DFT results

When Bi on Si's site next to interstitial Si in diamond cubic Si in Fd-3m (net spin 1 μB at charge +2 and 0 μB at charge +1, in a metastable form at charge +1) is calculated with DD-r2SCAN (remark: one charge is never the lowest (negative U); it has rearranged away from the named sites; the pair isn't bound at some charges), the transition level above valence band (+2/+1) is 0.41 eV and the transition level below conduction band (+2/+1) is 0.74 eV. We ran r2SCAN+rVV10 on the reaction CH3(g) + H* → CH4(g) (abstraction by a radical) at a surface In atom on InN(0001):H (H adatoms at 0.75 per surface atom, 1.30 nm² cell) (remark: this method missed its lab check on barriers; its electronic state is in doubt; no saddle was found) and found that its overall barrier (largest rise from any state to a later one, desorption included) is 0.32 eV. When monoclinic (P21/c) HfO2 with Y on 6.25% of cation sites and H on 3.12% of anion sites (zero external stress, random alloy modelled by one Hf30Y2O62H2 SQS) is calculated with r2SCAN+rVV10 (remark: not checked against measurements), the shortest edge of the pseudocubic cell is 5.115 Å, the middle edge of the pseudocubic cell is 5.182 Å and the longest edge of the pseudocubic cell is 5.288 Å. When an O atom (bonded to 1 In and 2 Ga at 1.91 to 2.13 Å) in amorphous oxide of In and Ga in the atomic ratio 1:5 (undefected host, quenched structure no. 8) is calculated with LAK on r2SCAN geometries (remark: such values missed their lab check; a learned potential made the glass), the quadrupole coupling C_Q of ¹⁷O is 6.40 MHz. We ran PBE0-D3(BJ) on r2SCAN+rVV10 geometries on the reaction Ge-S + HBr → Ge-Br + H-S of one molecule with one Ge-S bond in amorphous GeS2 network (attack at the Ge of one GeS4 unit, 2.21 Å bond taken as typical, leaving S shared by 2 Ge with a bridging angle of 98°) (remark: a learned potential made the glass) and found that its computed gap of the cell at Γ (before the molecule comes) is 2.79 eV, its computed gap of the cell at Γ (with the molecule beside it, before it reacts) is 2.72 eV and its computed gap of the cell at Γ (in the product) is 2.69 eV. We ran PBEsol ΔSCF on HSE06 geometries on a Zr atom (bonded to 6 O at 2.07 to 2.61 Å; 2.2 Å from the defect's centre; 1.6 Å into the amorphous ZrO2 from the interface) at an O vacancy (charge +1; spin moment 1 μB; 1.8 Å into the amorphous ZrO2 from the interface) in a stack of amorphous ZrO2 on amorphous Al2O3 (remark: atoms' shifts narrowly missed their lab check; one small model of the interface) and found that its initial-state part of the Zr 3d shift (relative to the mean line inside the amorphous ZrO2 without the defect) is -0.02 eV and its final-state (screening) part of the Zr 3d shift (relative to the mean line inside the amorphous ZrO2 without the defect) is -0.57 eV. We ran RPBE on r2SCAN geometries on vacancy-mediated migration of cadmium in IrSi in Pnma (substitutional on the Si site, paired with a Si vacancy, b < a < c setting) (remark: the same calculation in r2SCAN missed its lab check; an upper bound) and found that its activation energy of diffusion at a fixed vacancy concentration is 0.87 eV. We ran r2SCAN on HSE06 geometries on Os on Ti's site in tetragonal SrTiO3 in I4/mcm (charge +3, spin 1/2, about C1 symmetry, nucleus: Sr with 12 O at 2.67 to 2.89 Å, 3.45 Å from the atom with the most spin, mean of 2 alike) (remark: some of the distortion may be the host's own) and found that its quadrupole coupling eQVzz/h of ⁸⁷Sr is 17.5 MHz and its net spin on the atom (in its Voronoi cell) is 0.001 electrons.